Calculated properties

| Formula | Case | Method | Remark | Zr 3d5/2 core ionization energy (relative to the vacuum level of the surface with no adsorbate, calibrated using one experimental peak) [eV] |
|---|---|---|---|---|
| clean (-111)-oriented monoclinic ZrO2 surface | surface Zr atom (bonded to 6 O, and to P of the adsorbate; 1.1 Å below the adsorbate-free surface's top heavy atom) beside intact adsorbed PH3, at a coverage of 0.75/nm² | r²SCAN ΔSCF on r²SCAN+rVV10 geometries | its lab check passed, but had no case like this; its calibration, in a metal, may not carry over; less sure for a transition metal in a compound | 186.85 |